Computed values

Compound  Space group  Method  Result
ZrCrN₂  P4/mmm, tetragonal  r2SCAN  net spin moment 0.79 μB/atom
Sr₂ZrSnO₆  P4/m, tetragonal  LDA  CBM effective mass 0.45 m_e